Relaxed structures from a DFT study of the gas-phase insertion TiCl4 + GeH2 → Ti(GeH2Cl)Cl3

They can include metastable forms and fragments. Learned potentials proposed many of the starting structures.

A free molecule (4 Cl, 1 Ge, 2 H and 1 Ti atoms, singlet), relaxed in ωB97X-D3(BJ):
8
pbc="F F F"
Ti 0.715 0.853 -0.052
Cl 2.475 0.375 -1.244
Cl -0.442 2.215 -1.314
Cl 0.886 1.899 1.852
Cl 0.796 -1.413 1.104
Ge -1.049 -0.913 -0.092
H -2.218 -1.001 0.897
H -1.163 -2.016 -1.151

An intermediate (4 Cl, 1 Ge, 2 H and 1 Ti atoms, singlet), relaxed in ωB97X-D3(BJ):
8
pbc="F F F"
Ti 0.252 -0.571 -0.017
Cl 0.59 -1.564 1.886
Cl 2.269 -0.122 -0.721
Cl -2.032 0.13 0.646
Cl -0.512 -1.948 -1.514
Ge -0.75 1.959 0.021
H 0.427 1.175 0.882
H -0.245 0.941 -1.183
